Computed values

monoclinic ZrO2 in P21/c, Cu on Zr's site, charge 0, spin 1/2, about C1 symmetry, nucleus: Zr with 7 O at 2.08 to 2.18 Å, 2.08 Å from the atom with the most spin
functional: HSE06
remark: hardly checked against measurements for such a metal; the isotropic part is numerically unsure by about 3 MHz; the isotropic part lacks core polarization
isotropic hyperfine parameter a for zirconium-91: 13.8 MHz

bixbyite In2O3, S incorporated on the O sublattice (S(O)), net spin moment: 0 μB for charge +2, 1 μB for charge +1
functional: r²SCAN + one-dimensional multiphonon theory with HSE06 coupling
remark: one charge is never the lowest (negative U); from an extrapolated curve; other routes probably dominate; such values missed their lab check badly, and real capture can be far faster
electron-capture cross section of the +2 charge state at room temperature, direct multiphonon process: 1.3e-19 cm²